Computed values

When diffusion of the Al vacancy along the Σ5 (310)[001] symmetric tilt grain boundary in CsCl-type RhAl is calculated with DFT-PBEsol (remark: not checked against measurements), the E_seg relative to the same defect in bulk RhAl (negative = bound) is -0.24 eV.